Simulation summary

- monoclinic hafnium dioxide (P2_1/c, no. 14), Mg–Cu complex (Mg_Hf–Cu_i), charge 0, spin 1/2, about C1 symmetry, nucleus: Cu with 4 O at 1.90 to 1.95 Å, 1 Mg at 2.46 Å and 1 Hf at 2.65 Å, part of the defect and with the most spin: PBEsol on HSE06 geometries (remark: transition-metal guests' couplings missed their lab check; the orbital term is left out, and may be large) ⁶³Cu anisotropic hyperfine constant b (A∥ = a + 2b) -209 MHz
- hexagonal La2O3 (P-3m1), Co on La's site, net spin 5 μB at charge +3 and 6 μB at charge +2: HISS (remark: the same atoms are lower as another defect; may be a broken-symmetry spin state; the spin is unsure; the host itself traps this carrier about as well; this method missed its lab check) (+3/+2) charge transition level above the VBM 1.04 eV, (+3/+2) charge transition level below the CBM 4.85 eV
- CoCp2 adsorbed on α-cristobalite SiO2(101) with 4.9 F per nm², coverage 0.61 per nm², intact: HSE06-D3//r²SCAN+rVV10 (remark: not checked against measurements) adsorption energy E_ads (negative = exothermic) -0.47 eV
- a-InZnO (In:Zn = 1:3), Zn atom (bonded to 4 O at 1.94 to 2.10 Å) (the lower in coupling of 2 such), pristine, quenched model 5: r²SCAN with semicore states (remark: such values missed their lab check; a learned potential made the glass; the sign means little, as η is near 1) zinc-67 quadrupolar coupling C_Q -22.3 MHz
- the reaction CH3CH2I* → CH3CHI* + H* on Ru(0001) precovered with 1.3 PhEt per nm², 1.59 nm² cell, PhEt: ethylbenzene: r²SCAN+rVV10//rev-vdW-DF2 (remark: the same calculation in rev-vdW-DF2 missed its lab check on clean surfaces' barriers; an adsorbed state may be short-lived; further bonds break past the saddle; the top lies below the separated reactants or products) transition-state energy relative to the separately adsorbed products -0.46 eV
- HCOOH adsorbed on Mo(110) precovered with 1.7 (CH3)3CN per nm², 1.75 nm² cell: rev-vdW-DF2 (remark: this method missed its lab check on clean surfaces; the clean surface's cell may differ in width) ΔE_ads relative to the clean surface (positive = weaker adsorption) -0.04 eV
- rhombohedral LaAlO3 (R-3c), Cr on Al's site, net spin 1 μB at charge +2 and 2 μB at charge +1: DD-r²SCAN (remark: a lower electronic state was found; such values missed their lab check) E_em^vert (e⁻ capture, initial q = +2) 4.73 eV, vertical absorption energy for exciting a valence band electron to the defect at charge +2 1.52 eV
- 4H-SiC (P63mc), B on C's site next to Mg on Si's site, on the hexagonal site of Si and the quasi-cubic site of C, net spin 2 μB at charge +1 and 1 μB at charge 0, in a metastable form at charge +1: hybrid DFT (HSE06) (remark: one charge is never the lowest (negative U); such energies were too low in their lab check) E_em^vert (e⁻ capture, initial q = +1) 2.55 eV, vertical absorption energy for exciting a valence band electron to the defect at charge +1 0.59 eV
- clean C54-TiSi2(001), F atom (bonded to Ti of the surface) of reacted CF2 (split into CF (on Si and Ti) and F (on Ti)), adsorbate coverage of 0.64 per nm²: RPBE ΔSCF on r²SCAN+rVV10 geometries (remark: not checked against measurements; the thin slab distorts; the surface is metastable, as it has a lower form; other products may be lower) BE(F 1s) + Φ(adsorbate-free surface) − BE(F 1s, F bonded to C in CF2 gas) -7.95 eV
- aqueous cleavage of the Si-H bond of Si-H on the dimer of a nine-atom cage cut from Si(100) and capped with H (a cluster model of silicon) by HF with H3O⁺, microsolvated by 3 additional H2O, c(preassociated etchant) = 1 mol/L, direct path without an adduct: PBE0-D3(BJ)/SMD//B3LYP-D4 (remark: this method missed its lab check) Gibbs energy of activation at 25 °C taken as the largest increase from the reactants or any preceding minimum 130.3 kJ/mol, log10(k_Eyring/s⁻¹) per bond at 25 °C with 1 mol/L pre-associated etchant -10.0
- reconstructed OH-terminated amorphous Al2O3 surface after OH-to-F exchange at 5.4 nm⁻², recoil ejection of AlF from the surface, outward-normal kick to the whole AlF group incl. shared ligands, 3 Al-O and 1 F-Al bonds to the surface, Al 2.24 Å below the highest atom, 1.11 nm² cell, 0 K, one trajectory, 21.57 eV recoil, departing fragment = kicked atoms plus ligands that stayed on them, minus any that broke away: r²SCAN molecular dynamics (remark: a learned potential made the glass) local magnetic moment of the ejected fragment (atomic spheres) at 5.72 fs 0.00 Bohr magnetons, local magnetic moment of the ejected fragment (atomic spheres) at 11.66 fs 0.00 Bohr magnetons, local magnetic moment of the ejected fragment (atomic spheres) at 16.81 fs 0.00 Bohr magnetons, local magnetic moment of the ejected fragment (atomic spheres) at 24.27 fs 0.00 Bohr magnetons, local magnetic moment of the ejected fragment (atomic spheres) at 30.82 fs 0.00 Bohr magnetons, local magnetic moment of the ejected fragment (atomic spheres) at 39.83 fs 0.00 Bohr magnetons
- gas-phase dissociative electron attachment e⁻ + SnCl3(hfac) → SnCl2(hfac)⁻ + Cl, hfac: hexafluoroacetylacetonato: PBE0-D3(BJ)//ωB97X-D3(BJ) (remark: not checked against measurements) 0 K thermochemical threshold energy -0.82 eV
- wurtzite aluminium nitride (P6_3mc, no. 186), B–Sc complex (B_Al–Sc_Al), charge -1, spin 1/2, about C1 symmetry, nucleus: Al with 4 N at 1.82 to 1.90 Å, 3.25 Å from the atom with the most spin: hybrid DFT (HSE06) (remark: the isotropic part lacks core polarization) ²⁷Al principal hyperfine constant A_ii (smallest in magnitude) 53.2 MHz, principal ²⁷Al hyperfine coupling of second-largest magnitude 53.3 MHz, aluminum-27 A-tensor principal value with the largest magnitude 59.3 MHz
- zinc-blende ZnS (F-43m), Ag on Zn's site, charge -1, atom: Zn with 4 S at 2.28 to 2.35 Å, 3.8 Å from the defect: HSE06 ΔSCF on r²SCAN geometries (remark: such values missed their lab check, which had only other elements) Zn 2p binding energy shift with respect to the pristine bulk -0.48 eV
- bare (0001) face of beta-Si3N4, surface N atom (bonded to H and 2 Si; 0.3 Å below the adsorbate-free surface's top heavy atom) beside reacted Ta(NMe2)5 (split into C8H23N4Ta (on N and Si), H (on N) and C2H6N (on Si)), adsorbate coverage of 0.67 per nm²: r²SCAN ΔSCF on r²SCAN+rVV10 geometries (remark: its lab check passed, but had no case like this; the surface is metastable, as it has a lower form; other products may be lower) E_B(N 1s) (adsorbate-free surface E_vac = 0, calibrated to one experimental line) 403.43 eV, ΔE_B(N 1s) relative to the substrate line 0.79 eV, initial-state contribution to the N 1s core-level shift relative to the substrate peak 0.39 eV, N 1s final-state shift vs. the substrate line 0.40 eV
- hydroxylated β-Ga2O3(010) surface with 5.8 terminal and 5.8 bridging OH groups per nm², Cl atom (in AlCl2; bonded to Al) of the adsorbed product of the step O-H* + AlCl3 → O-AlCl2* + HCl, adsorbate coverage of 0.73 per nm²: PBEsol ΔSCF on r²SCAN+rVV10 geometries (remark: not checked against measurements; the product may have lower forms) Cl 2p3/2 binding energy minus that of Cl bonded to Al in gaseous AlCl3 -3.07 eV
- O vacancy with added NH near the interface of amorphous Al2O3 on amorphous InGaZnO4, within non-crystalline InGaZnO4, 0.2 Å from interface no. 1: TASK (remark: one site in one model; shallow levels aren't counted; the passivant doesn't stay bonded at the defect; includes a wider rearrangement of the stack; a more oxidized form may be more stable) lowest-formation-energy charge state with the Fermi level at the valence band edge of amorphous InGaZnO4 6 e
- bare silicon (001) wafer surface, 2×1 reconstructed, reaction Si4H10(g) → Si2H5* + Si2H5* (dissociative adsorption; the two halves go to the two atoms of one dimer) at whichever two nearby dimer atoms give the lowest path (bare Si and bare Si), lateral cell area of 2.36 nm²: transition-state theory on r²SCAN+rVV10 (remark: this method missed its lab check on barriers) log k (base 10, s⁻¹) referenced to the adsorbed state, T = 800 °C 10.5, log k (base 10, s⁻¹) referenced to the adsorbed state, T = 1000 °C 10.8
- (-111) HfF4 surface, reaction Hf* + 4 F* + 3 H(Me2amd)(g) → Hf vacancy + HfF(Me2amd)3(g) + 3 HF(g) (Me2amd = N,N'-dimethylacetamidinate) at a top Hf atom (originally bonded to 6 F), A = 1.78 nm² per surface cell: r²SCAN+rVV10 (remark: this method missed its lab check on which materials etch) overall reaction energy, normalised to the number of atoms removed 4.20 eV
- magnesium-doped Hf0.5Zr0.5O2, antipolar orthorhombic phase (Pbca), 6.25% of cation sites doped, 3.12% of oxygen sites vacant as compensation, in-plane lattice fixed to the polar phase's (001) plane at -2% biaxial strain, most stable orientation of this phase, one Hf15Zr15Mg2O62 special quasirandom structure: r²SCAN+rVV10 average effective coordination number of O 3.4, mean bond length around O 2.130 angstrom
- Si substituting for C near the interface of nitrided SiO2 with 4H-SiC(11-20), site coordinated to 4 Si in the 4H-SiC layer, at a distance of 6.8 Å from interface 2: hybrid DFT (HSE06) (remark: one site in one model) total spin magnetic moment (q = +1) 1 Bohr magnetons, length of the shortest bond formed by the Si atom, with Si, in the +1 charge state 2.160 angstrom, IAO charge on the silicon atom (q = +1) -0.11 e, Hirshfeld spin on the main spin-bearing atom, Si, q = +1 0.23 Bohr magnetons
- Ru grain boundary diffusion along the Σ9 (221)[1-10] symmetric tilt boundary in fcc Ir: DFT (r2SCAN) (remark: this method missed its lab check; not relaxed in its magnetic state) activation energy difference relative to bulk diffusion, along the easiest direction -1.43 eV, E_a,gb(min) − E_a,bulk + ΔE_seg -1.48 eV
- RuTi (Pm-3m, no. 221), La impurity, rich limits from the elemental reference phases or the onset of spontaneous vacancy formation, neglecting secondary compound phases: optB86b-vdW on r²SCAN geometries (remark: the same calculation in r2SCAN missed its lab check; may not be converged with the cell's size; this route is in doubt) equilibrium activation energy for diffusion by the Ru vacancy mechanism, relative to its most stable site (Ru-rich limit) 9.16 eV, Ti-rich equilibrium activation enthalpy of diffusion via V_Ru, with its most stable site as the zero of energy 4.57 eV
- formation of [MoO2(C3H2O4)(C3H3O4)(H2O)]⁻ and H2O from [MoO2(C3H2O4)(OH)(H2O)]⁻ and C3H4O4 in aqueous media, ligand, in any protonation state: malonate: LC-ωPBE-D3(BJ)/SMD//B3LYP-D4 with no outer waters (remark: not checked against measurements, and ωB97M-V/SMD's mean absolute error on binding constants is 9.3 log units) log K at 25 °C -0.4